DFT results

| Formula | System | Functional | Remark | Result |
|---|---|---|---|---|
| InGaZnO4 with an amorphous structure | O atom (bonded to 3 In; 3.06 Å from the defect) at interstitial H (charge -1; as H on metal; nearest metals Zn at 1.6 Å, In at 2.1 Å, Zn at 2.8 Å, In at 3.0 Å and Ga at 3.3 Å) | LAK on r²SCAN geometries | such values missed their lab check; a learned potential made the glass; usually not the lowest form at this charge | ¹⁷O NMR quadrupolar coupling parameter C_Q 4.30 MHz |
| amorphous oxide with a metal composition of In:Ga:Zn = 2:1:1 | O atom (bonded to 1 In, 1 Ga and 1 Zn; 3.97 Å from the defect) at an O vacancy holding one H (charge +1; as H on metal; the missing O was bonded to 1 Ga and 2 Zn; nearest metals Ga at 1.9 Å, Zn at 2.0 Å, Zn at 2.8 Å, Zn at 3.0 Å and Zn at 3.3 Å) | r2SCAN | such values missed their lab check; a learned potential made the glass | ¹⁷O NMR quadrupolar coupling parameter C_Q 5.08 MHz; η (EFG) 0.05 |